Calculated properties

A Ta$_{Hf}$-Mg$_{Hf}$ pair in HfZrO$_4$ (No. 7) (polar orthorhombic phase, Hf and Zr in alternate (001) planes, charge -2, spin 1/2, about C1 symmetry, nucleus: Zr with 7 O at 2.04 to 2.27 Å, 3.41 Å from the atom with the most spin) was studied in PBEsol on HSE06 geometries (remark: hardly checked against measurements for such a metal; the isotropic part lacks core polarization), where its Zr-91 spin-dipolar hyperfine constant A$_{dip}$ (A∥ = A$_{iso}$ + 2A_dip) equals -0.84 MHz.
An O atom (bonded to 2 In, 1 Ga and 1 Zn; 2.73 Å from the defect) at an O vacancy holding one H (charge -1; as H on metal; the missing O was bonded to 1 In, 1 Ga and 2 Zn; nearest metals Ga at 1.7 Å, Zn at 1.9 Å, Zn at 1.9 Å, In at 2.6 Å and Ga at 3.2 Å) in non-crystalline In–Ga–Zn oxide with [In]:[Ga]:[Zn] = 4:2:3 was studied in r²SCAN (remark: such values missed their lab check; a learned potential made the glass; metals trap two of the electrons, and in HSE06 such forms are almost never as stable as charge +1; the sign means little, as η is near 1), where its C_Q(¹⁷O) equals 2.69 MHz and its EFG tensor asymmetry equals 0.98.
Al on La's site next to Ge on La's site in hexagonal La2O3 (P-3m1) (charge 0, spin 1/2, about C1 symmetry, nucleus: O with 1 Ge at 1.83 Å, 1 Al at 1.86 Å and 2 La at 2.63 to 2.64 Å, 1.83 Å from the atom with the most spin) was studied in HSE06 (remark: this charge is never the stable one), where its ¹⁷O HFC principal value A$_{ii}$ (lowest in magnitude) equals -47.7 MHz, its ¹⁷O A-tensor eigenvalue of intermediate magnitude equals -47.7 MHz, its oxygen-17 hyperfine interaction tensor eigenvalue farthest from zero equals -86.3 MHz and its core correction A$_{1c}$ to the ¹⁷O Fermi-contact hyperfine coupling equals 9.60 MHz.
a PtSSe/SnS$_2$ van der Waals bilayer in AbC CbA stacking, upper PtSSe layer with Se facing SnS$_2$, S facing vacuum and Pt in between (sites lettered from the bottom, anions in capitals, strained to a common lattice) was studied in optB86b-vdW (remark: not checked against measurements; sensitive to the choice of valence shells), where its E − E(AbC AcB) equals 81.39 meV per unit cell and its perpendicular distance between facing atomic planes of neighbouring layers equals 3.670 Å.
the reaction ScCp3* → ScCp2* + (Cp)* on Al/Sc-terminated Al3Sc(111) precovered with 2.5 (Cp) per nm² (2.03 nm² cell) was studied in RPBE//rev-vdW-DF2 (remark: the surface itself rearranges; an adsorbed state may be short-lived; only an estimate, as no saddle converged; the reactant is unbound in this method, so this means little), where its E$_a$ from the adsorbed reactant equals 0.96 eV.
a free-standing (101) film of 6 cation layers cut from anatase (I41/amd) TiO2 (2×1 cell, bare, doped with 1 Zr for Ti per 39 Å² cell, dopants in the middle layers) was studied in LDA on r2SCAN+rVV10 geometries (remark: not checked against measurements), where its solution energy (taking up monoclinic ZrO2 and giving off rutile TiO2) equals 0.583 eV per Zr and its absolute change on doping in the vacuum-level difference between the two faces equals 0.07 eV.
Ti$_{In}$ in InAl$_3$P$_4$ (No. 215) (an ordered alloy) was studied in HSE06 (remark: this method missed its lab check), where its highest stable defect charge state equals 1 e and its lowest thermodynamically stable charge state equals -1 e.
A Ga atom (bonded to 5 O; 3.25 Å from the defect) at interstitial H (charge -1; as H on metal; nearest metals Ga at 1.6 Å, In at 2.3 Å, Ga at 3.0 Å, In at 3.1 Å and Ga at 3.2 Å) in amorphous In-Ga oxide (In:Ga = 1:5) was studied in HSE06 on r2SCAN geometries (remark: such values missed their lab check; a learned potential made the glass; usually not the lowest form at this charge; the sign means little, as η is near 1), where its ⁷¹Ga quadrupole coupling C_Q (eQV_zz/h) equals -8.2 MHz.
C$_{i}$ in zinc-blende GaP (charge +1, 1 unpaired electron, no free-carrier scattering, 1e20 defects/cm³) was studied in PBEsol (partly with r2SCAN force constants) + T-matrix and Boltzmann transport (remark: the same calculation in r2SCAN missed its lab check on dopants that give free carriers; the defect's scattering is probably a little low; leaves out scattering by the defect's spin or reorientation; from a small supercell, whose images affect the defect strongly), where its avg. phonon-defect relaxation rate 1/τ$_{def}$ (f = 0.5 THz) equals 0.057 ns⁻¹, its avg. phonon-defect relaxation rate 1/τ$_{def}$ (f = 1 THz) equals 1.2 ns⁻¹, its avg. phonon-defect relaxation rate 1/τ$_{def}$ (f = 1.5 THz) equals 13 ns⁻¹, its avg. phonon-defect relaxation rate 1/τ$_{def}$ (f = 2 THz) equals 93 ns⁻¹ and its avg. phonon-defect relaxation rate 1/τ$_{def}$ (f = 3 THz) equals 64 ns⁻¹.
A Ga atom (neighbours O at 1.85, 1.92, 1.96, 1.99 and 2.00 Å; nearest metal Zn at 2.85 Å) in non-crystalline In–Ga–Zn oxide with [In]:[Ga]:[Zn] = 2:1:3 (defect-free, quenched sample 6) was studied in LAK ΔSCF on r2SCAN geometries (remark: not checked against measurements; a learned potential made the glass), where its Ga 2p core-level binding energy shift relative to the Ga average in the defect-free film equals -0.30 eV.
surface-bound SiH$_2$F$_2$ on silicon-terminated Mo$_5$Si$_3$(110) was studied in rev-vdW-DF2, where its closest Si(ads)–Mo(surf) contact equals 2.52 Å, its closest H(ads)–Mo(surf) contact equals 1.78 Å, its intra-adsorbate F–Si bond length equals 1.61 Å and its intra-adsorbate Si–H bond length equals 1.68 Å.
Within rev-vdW-DF2, MoCl$_5$(g) + 11/3 SiH$_3$CH$_3$(g) → MoSi$_2$(s) + 5/3 SiCl$_3$CH$_3$(g) + 9/2 H$_2$(g) + 2 CH$_4$(g) (remark: this method missed its lab check, putting depositions too far uphill) is found to have a ZPE-uncorrected reaction energy (electronic energies only) of -6.00 eV, a Gibbs free energy change at 200 °C for gaseous reactants and products each at 1 bar of -7.46 eV, a Gibbs free energy change at 300 °C for gaseous reactants and products each at 1 bar of -7.75 eV and a Gibbs free energy change at 400 °C for gaseous reactants and products each at 1 bar of -8.05 eV.
Within PBEsol on HSE06 geometries, S on Ge's site next to a vacancy of Ge in diamond-cubic Ge (Fd-3m) (at the measured lattice, charge -1, spin 1/2, about Cs symmetry, nucleus: Ge with 4 Ge at 2.45 to 2.46 Å, 4.33 Å from the atom with the most spin, mean of 2 alike) (remark: probably depends on the cell's size; sensitive to the k-mesh) is found to have a spin-up minus spin-down electron count in the atom's Voronoi cell of 0.015 electrons.
Within r2SCAN on HSE06 geometries, a Cr$_{i}$-Au$_{Si}$ pair in diamond cubic Si (No. 227) (charge -1, spin 2, about Cs symmetry, nucleus: Au with 4 Si at 2.32 to 2.48 Å and 1 Cr at 2.59 Å, part of the defect, 2.59 Å from the atom with the most spin) (remark: transition-metal guests' couplings missed their lab check; sensitive to the k-mesh; rough, as it's sensitive to the k-mesh) is found to have a ¹⁹⁷Au Fermi contact term a$_{iso}$ of 12.7 MHz and a dipolar part T of the ¹⁹⁷Au hyperfine coupling (A∥ = a$_{iso}$ + 2T) of -2.21 MHz.
Ca on Ga's site in wurtzite GaN (P63mc) (charge 0, spin 1/2, about Cs symmetry, nucleus: Ga with 4 N at 1.93 to 1.95 Å, 3.38 Å from the atom with the most spin) was studied in PBEsol on HSE06 geometries, where its ⁶⁹Ga nuclear quadrupole coupling eQV_zz/h equals -2.34 MHz and its spin-up minus spin-down electron count in the atom's Voronoi cell equals -0.001 electrons.
Within G0W0@r2SCAN + r2SCAN+rVV10 relaxation energies, Nb on Bi's site in rhombohedral Bi2Te3 (R-3m) (remark: spin-orbit coupling matters here, and is left out; less sure for a partly filled d or f shell; a charge may not be stable; not converged with the cell's size; not checked against measurements) is found to have a transition level ε(+2/+1) measured from the VBM of 0.49 eV.